Simulation summary

r2SCAN meta-GGA run on LaY3Sc4O12 [Pm], (100) surface finished: surface formation energy = 1.48 J m-2
r2SCAN+rVV10 run on Pd20Sb7(02-21) slab [R-3] finished: surface formation energy = 1.57 J m-2
r2SCAN meta-GGA run on Nb4As3 [Cmcm], (001) surface finished: surface formation energy = 1.61 J m-2
r2SCAN meta-GGA run on LaIr5Si2(103) slab [Immm] finished: surface formation energy = 1.80 J m-2
r2SCAN+rVV10 run on Hg2BeTe3 [Cc], (101) surface finished: surface formation energy = 0.33 J m-2
r2SCAN+rVV10 run on double perovskite Ba2MgWO6 [Fm-3m], (110) surface finished: surface formation energy = 1.37 J m-2
r2SCAN meta-GGA run on Ho5Tl2Ga(100) slab [I4/mcm] finished: surface formation energy = 1.25 J m-2
r2SCAN meta-GGA run on Ba2Pd7ZnP3(001) slab [I-4m2] finished: surface formation energy = 0.65 J m-2
r2SCAN meta-GGA run on Ca3GaN3 [P63/m], (0001) surface finished: surface formation energy = 0.67 J m-2
r2SCAN meta-GGA run on YRuO4(011) slab [Pc] (remark: may be polar) finished: surface formation energy = 1.33 J m-2
r2SCAN meta-GGA run on NaInO2 [R-3m], (10-17) surface finished: surface formation energy = 0.92 J m-2
DFT-LDA run on Ti6Ni16Ge7 [Fm-3m], (100) surface, no spin finished: surface formation energy = 2.43 J m-2
r2SCAN+rVV10 run on In2AlN3(310) slab [Cmc2_1] finished: surface formation energy = 1.92 J m-2
RPBE run on face-centered cubic gold(110) slab finished: surface formation energy = 0.60 J m-2 [lab value: Au (Fm-3m): mean surface energy = 1.41 J/m² (near melting point)]
r2SCAN meta-GGA run on ZrMoO4 [P2/c], (111) surface finished: surface formation energy = 1.17 J m-2
r2SCAN meta-GGA run on Lu2NiAg [P4/mmm], (102) surface, no spin finished: surface formation energy = 1.17 J m-2
r2SCAN+rVV10 run on InTe2(010) slab [Cmcm] finished: surface formation energy = 0.47 J m-2
r2SCAN meta-GGA run on Y2AgZn16 [R3m], (0001) surface finished: surface formation energy = 1.15 J m-2
r2SCAN meta-GGA run on Pd4GaSi(001) slab [Pnma] finished: surface formation energy = 1.52 J m-2
r2SCAN meta-GGA run on ScRh2Si(112) slab [Cmcm] finished: surface formation energy = 1.82 J m-2
r2SCAN+rVV10 run on Ca2Pd3Ge [R-3m], (0001) surface finished: surface formation energy = 1.20 J m-2
r2SCAN+rVV10 run on zinc blende indium monoantimonide(110) slab [F-43m] finished: surface formation energy = 0.55 J m-2
r2SCAN meta-GGA run on MoZn7(100) slab [Fm-3m] finished: surface formation energy = 1.24 J m-2
r2SCAN meta-GGA run on BeCdSi2P4(110) slab [I-4] finished: surface formation energy = 0.93 J m-2
r2SCAN+U run on Magnéli phase V5O9(10-1) slab finished: surface formation energy = 1.00 J m-2
r2SCAN meta-GGA run on NiGeSb(010) slab [P2_1/c], no spin finished: surface formation energy = 0.89 J m-2
r2SCAN meta-GGA run on rock-salt InSe [Fm-3m], (331) surface finished: surface formation energy = 0.15 J m-2
r2SCAN meta-GGA run on Nb2Al [P42/mnm], (111) surface finished: surface formation energy = 2.43 J m-2
r2SCAN meta-GGA run on Y2Pd4Zn3(112) slab [Cmce] finished: surface formation energy = 1.43 J m-2
r2SCAN meta-GGA run on Cu16Zn8Ge8OS31(100) slab [Cm] (remark: perhaps lowered by a distortion) finished: surface formation energy = 0.57 J m-2
r2SCAN meta-GGA run on TiW2O8 [C2/c], (001) surface finished: surface formation energy = 0.46 J m-2
r2SCAN+rVV10 run on Pb3FeSn12Te16(12-32) slab [R3m] finished: surface formation energy = 0.38 J m-2